[r2SCAN meta-GGA] interstitial In near the interface of amorphous HfO2 on amorphous In3GaZn2O8, 0.7 Å into the amorphous In3GaZn2O8 from interface 1, bonded to 5 O at charge +3, bonded to 1 Hf + 3 O + 1 Zn at charge +1 (remark: one site in one model; one charge is only metastable; the glass itself may hold the carrier; the same calculation in HSE06 missed its lab check): +3/+2 CTL referenced to the VBM of amorphous In3GaZn2O8 = 1.87 eV, +3/+1 CTL referenced to the VBM of amorphous In3GaZn2O8 = 1.44 eV